Simulation summary

r²SCAN+rVV10 predicts that Pb3Po2Br2 (C2/m) has a zz component of the Po electric-field-gradient tensor in its principal axis system of -9.77 ×10²¹ V/m², an electric field gradient asymmetry η at the polonium nucleus of 0.08, a zz component of the Br electric-field-gradient tensor in its principal axis system of 7.72 ×10²¹ V/m², an electric field gradient asymmetry η at the bromine nucleus of 0.30, an absolute value of eQV_zz/h at the bromine nucleus of 57.6 MHz and a highest NQR transition frequency for Br of 29.2 MHz. DFT-r2SCAN gives LiAmTi2O6 (#26) a zz component of the Li electric-field-gradient tensor in its principal axis system of -0.129 ×10²¹ V/m², an electric field gradient asymmetry η at the lithium nucleus of 0.78, an absolute value of eQV_zz/h at the lithium nucleus of 0.125 MHz, a highest NQR transition frequency for Li of 0.068 MHz, a zz component of the Ti electric-field-gradient tensor in its principal axis system of 2.47 ×10²¹ V/m² and an electric field gradient asymmetry η at the titanium nucleus of 0.51. DFT-r2SCAN predicts that Sc3Cu (Pnma) has a zz component of the Cu electric-field-gradient tensor in its principal axis system of 1.96 ×10²¹ V/m², an electric field gradient asymmetry η at the copper nucleus of 0.41, an absolute value of eQV_zz/h at the copper nucleus of 10.4 MHz and a highest NQR transition frequency for Cu of 5.37 MHz. r²SCAN+rVV10 gives CaPbHgCl6 (#163) a zz component of the Ca electric-field-gradient tensor in its principal axis system of 0.32 ×10²¹ V/m², an electric field gradient asymmetry η at the calcium nucleus of 0.00, an absolute value of eQV_zz/h at the calcium nucleus of 0.317 MHz, a highest NQR transition frequency for Ca of 0.068 MHz, a zz component of the Pb electric-field-gradient tensor in its principal axis system of 1.41 ×10²¹ V/m² and an electric field gradient asymmetry η at the lead nucleus of 0.00. DFT-r2SCAN predicts that BiAlAsO6 (P-31c) has a zz component of the O electric-field-gradient tensor in its principal axis system of -11.1 ×10²¹ V/m², an electric field gradient asymmetry η at the oxygen nucleus of 0.99, an absolute value of eQV_zz/h at the oxygen nucleus of 6.86 MHz and a highest NQR transition frequency for O of 1.82 MHz. DFT-r2SCAN predicts that Ti2NiPdAu2Al2 (#115) has a zz component of the Ti electric-field-gradient tensor in its principal axis system of -0.41 ×10²¹ V/m², an electric field gradient asymmetry η at the titanium nucleus of 0.79, an absolute value of eQV_zz/h at the titanium nucleus of 2.46 MHz, a highest NQR transition frequency for Ti of 0.492 MHz, a zz component of the Ni electric-field-gradient tensor in its principal axis system of 0.21 ×10²¹ V/m² and an electric field gradient asymmetry η at the nickel nucleus of 0.00. DFT-r2SCAN gives Hf2NbZn2 (#12) a zz component of the Hf electric-field-gradient tensor in its principal axis system of -11.4 ×10²¹ V/m², an electric field gradient asymmetry η at the hafnium nucleus of 0.40, an absolute value of eQV_zz/h at the hafnium nucleus of 930 MHz, a highest NQR transition frequency for Hf of 196 MHz, a zz component of the Nb electric-field-gradient tensor in its principal axis system of -11.2 ×10²¹ V/m² and an electric field gradient asymmetry η at the niobium nucleus of 0.14. DFT-r2SCAN gives MoPd5Zn4 (#123) a zz component of the Mo electric-field-gradient tensor in its principal axis system of -1.23 ×10²¹ V/m², an electric field gradient asymmetry η at the molybdenum nucleus of 0.00, an absolute value of eQV_zz/h at the molybdenum nucleus of 0.657 MHz and a highest NQR transition frequency for Mo of 0.197 MHz. DFT-r2SCAN gives Zr3CuAu2Al3 (#189) a zz component of the Zr electric-field-gradient tensor in its principal axis system of -7.24 ×10²¹ V/m², an electric field gradient asymmetry η at the zirconium nucleus of 0.89, an absolute value of eQV_zz/h at the zirconium nucleus of 30.8 MHz, a highest NQR transition frequency for Zr of 8.29 MHz, a zz component of the Cu electric-field-gradient tensor in its principal axis system of -0.31 ×10²¹ V/m² and an electric field gradient asymmetry η at the copper nucleus of 0.00. r²SCAN+rVV10 predicts that TlPdPS4 (#140) has a zz component of the Tl electric-field-gradient tensor in its principal axis system of 8.52 ×10²¹ V/m², an electric field gradient asymmetry η at the thallium nucleus of 0.00, a zz component of the P electric-field-gradient tensor in its principal axis system of -1.30 ×10²¹ V/m², an electric field gradient asymmetry η at the phosphorus nucleus of 0.00, a zz component of the S electric-field-gradient tensor in its principal axis system of 14.4 ×10²¹ V/m² and an electric field gradient asymmetry η at the sulfur nucleus of 0.86. DFT-r2SCAN predicts that Ba2Au4ZnIn3 (#115) has a zz component of the Ba electric-field-gradient tensor in its principal axis system of 1.75 ×10²¹ V/m², an electric field gradient asymmetry η at the barium nucleus of 0.32, an absolute value of eQV_zz/h at the barium nucleus of 9.98 MHz, a highest NQR transition frequency for Ba of 5.07 MHz, a zz component of the Zn electric-field-gradient tensor in its principal axis system of 4.91 ×10²¹ V/m² and an electric field gradient asymmetry η at the zinc nucleus of 0.00. DFT-r2SCAN predicts that Hf6CoZn5 (#71) has a zz component of the Co electric-field-gradient tensor in its principal axis system of 0.44 ×10²¹ V/m², an electric field gradient asymmetry η at the cobalt nucleus of 0.69, an absolute value of eQV_zz/h at the cobalt nucleus of 4.51 MHz and a highest NQR transition frequency for Co of 0.917 MHz. r²SCAN+rVV10 predicts that AgCuPSe4 (I-4) has a zz component of the P electric-field-gradient tensor in its principal axis system of 0.04 ×10²¹ V/m², a zz component of the Se electric-field-gradient tensor in its principal axis system of 38.7 ×10²¹ V/m² and an electric field gradient asymmetry η at the selenium nucleus of 0.27. DFT-r2SCAN gives Ta5W (#12) a zz component of the W electric-field-gradient tensor in its principal axis system of 3.92 ×10²¹ V/m² and an electric field gradient asymmetry η at the tungsten nucleus of 0.23. r²SCAN+U predicts that Ra3MnO5 (I4/mcm) has a zz component of the Mn electric-field-gradient tensor in its principal axis system of 0.80 ×10²¹ V/m², an electric field gradient asymmetry η at the manganese nucleus of 0.00, an absolute value of eQV_zz/h at the manganese nucleus of 6.35 MHz and a highest NQR transition frequency for Mn of 1.90 MHz. r²SCAN+rVV10 gives La2AlSe (#63) a zz component of the Al electric-field-gradient tensor in its principal axis system of -0.92 ×10²¹ V/m², an electric field gradient asymmetry η at the aluminum nucleus of 0.57, an absolute value of eQV_zz/h at the aluminum nucleus of 3.25 MHz, a highest NQR transition frequency for Al of 0.923 MHz, a zz component of the Se electric-field-gradient tensor in its principal axis system of -4.07 ×10²¹ V/m² and an electric field gradient asymmetry η at the selenium nucleus of 0.22.